Computed values

| formula | system | theory | remark | result |
|---|---|---|---|---|
| aqueous-phase reaction of Si(CH3)3-OCH2CH3 with water that breaks the Si–O bond | 3 further explicit waters, in pure water, direct path with no adduct | B3LYP-D4/C-PCM | this method missed its lab check | Gibbs energy rise at 25 °C (between the two points that set ωB97M-V's barrier) 148.3 kJ/mol |
| CH3C(CH)O(ads) → CH3C(C)O(ads) + H(ads) on the Co(0001) surface | - | optB88-vdW//rev-vdW-DF2 | not checked against measurements | reaction energy (each species adsorbed separately) 0.15 eV |
| the gas-phase reaction AsEt3 + HF → AsEt2F + C2H6 | - | transition-state theory on CCSD(T)//PBE0-D3(BJ) | not checked against measurements; the barrier from the reactants' complex may be much higher | log10 of the rate per molecule in s⁻¹ under 100 Pa of the co-reactant (200 °C) -21.0; log10 of the rate per molecule in s⁻¹ under 100 Pa of the co-reactant (300 °C) -16.8; log10 of the rate per molecule in s⁻¹ under 100 Pa of the co-reactant (400 °C) -13.8 |
| amorphous Ga-Zn oxide (Ga:Zn = 1:1) | Ga atom (bonded to 4 O; 3.30 Å from the defect) (the lower in coupling of 2 such) at an O vacancy (charge 0; the missing O was bonded to 1 Ga and 3 Zn; nearest metals Zn at 1.5 Å, Ga at 1.7 Å, Zn at 1.8 Å, Zn at 2.5 Å and Ga at 3.3 Å) | LAK on r2SCAN geometries | such values missed their lab check; a learned potential made the glass | quadrupole coupling C_Q of ⁷¹Ga -20.1 MHz |